Computed values

RhGa2Al6 (P-62m) by PBEsol → elastic constant C33 98.78 GPa, elastic constant C44 39.74 GPa, Poisson's ratio (Hill average) 0.296, longitudinal speed of sound in a polycrystal 5.681 km/s, transverse speed of sound in a polycrystal 3.059 km/s, elastic Debye temperature 401.9 K